Calculated properties

Formula & Symmetry & System & Functional & Result \\
\hline
trigonal BaSrZn$_{2}$SiSn & P3m1, trigonal & neutral Zn self-interstitial ($\mathrm{Zn_{i}}$), supercell of 24 atoms & OFR2 & average DOS within approximately ±0.4 eV of the Fermi level 0.334 states/eV per atom \\
Ag3In & C2/m & Sn substituting for In, 1 in 8 & DFT-PBEsol & average DOS within approximately ±0.4 eV of the Fermi level 0.298 states/eV per atom \\
orthorhombic AgCuNiSn & Ama2, orthorhombic & - & vdW-DF-cx & average DOS within approximately ±0.4 eV of the Fermi level 0.444 states/eV per atom \\
rhombohedral YZrHCl & R3m, rhombohedral & Y-site Bi ($\mathrm{Bi_{Y}}$), sublattice concentration 1/7 & DFT-PBEsol & average DOS within approximately ±0.4 eV of the Fermi level 0.664 states/eV per atom \\
Si7C5Ge2 & Imm2 & neutral Si vacancy (site 3 of 4), 28-atom cell & DFT (LDA) & average DOS within approximately ±0.4 eV of the Fermi level 0.147 states/eV per atom \\
tetragonal ScPdIn$_{5}$ & P4/mmm, tetragonal & - & HSEsol & average DOS within approximately ±0.4 eV of the Fermi level 0.335 states/eV per atom \\
tetragonal Mg$_{2}$VRh$_{5}$B$_{2}$ & P4/mbm, tetragonal & vanadium-site Ta ($\mathrm{Ta_{V}}$), sublattice concentration 1/4 & AM05 & average DOS within approximately ±0.4 eV of the Fermi level 0.404 states/eV per atom; spin polarization P close to the Fermi level 16.13 %; total spin magnetic moment of the cell 1.551 μ_B; maximum atom-resolved spin moment 0.572 μ_B \\
V2WFe & Fm-3m & Ti substituting for V, 1 in 16 & r2SCAN-L & average DOS within approximately ±0.4 eV of the Fermi level 0.646 states/eV per atom \\